First-principles data

Ir2Rh7 in P-31m by DFT-r2SCAN → mean density of states in a window of roughly ±0.2 eV centred on E_F 1.167 states/eV per atom
Li₂PtF₆ (lithium hexafluoroplatinate(IV)) in P4₂/mnm by DFT-PBEsol → heat of formation -2.14 eV atom⁻¹
SrSeO₄ (strontium selenate) in P2₁/c, (001)-oriented surface, 3.5 Å thick film by HSE12s (remark: doubtful: it includes the strain energy of another functional's geometry) → surface formation energy 0.36 J/m²
Ba₂AgCu(112̄0) in R3m, 6.9 Å thick film by DFT-HSE06 → mean density of states in a window of roughly ±0.2 eV centred on E_F 0.597 states/eV per atom
K3NaFeCl6 in R-3c, Sr substituting for K, 1 in 12 by DFT-r2SCAN → cell parameter a 11.94 Å, c lattice constant 13.77 Å, average nearest-neighbor distance at the 8-coordinate dopant site 3.065 Å, change in average atomic volume -0.993 %
Y₂Ge₂Bi in P4/mbm, substitutional Cd impurity at the Bi site (Cd_{Bi}), 1 out of 6 by DFT (LDA) → mean density of states in a window of roughly ±0.4 eV centred on E_F 0.489 states/eV per atom
Y₂Co₃AlGe₄ in P4̄m2, substitutional In impurity at the Al site (In_{Al}), 1 out of 4 by DFT-PBEsol → substitution energy E_sub 0.89 eV
Ba₂PtGa in R3m by PET-OMAD-S (machine-learned potential) → single-crystal elastic constant C11 40.51 GPa, single-crystal elastic constant C12 21.13 GPa, single-crystal elastic constant C13 -0.28 GPa, single-crystal elastic constant C33 0.07 GPa, single-crystal elastic constant C44 -0.01 GPa
AlB3P3As in Pm, Se substituting for As, 1 in 8 by DFT-HSE06 (remark: doubtful: it includes the strain energy of another functional's geometry) → substitution energy E_sub 1.42 eV
MnFeGa in I4mm by DFT-HSE06 (remark: doubtful: it includes the strain energy of another functional's geometry) → heat of formation 0.48 eV atom⁻¹
InB₂NSb₂ in Cm by HISS (remark: doubtful: the average over energy may be far from the value at the Fermi level itself, and can even change the other way) → mean density of states in a window of roughly ±0.4 eV centred on E_F 0.044 states/eV per atom
ScSeS(100) in P1̄, 14.9 Å thick film by DFT-PBEsol → VBM depth below vacuum 4.63 eV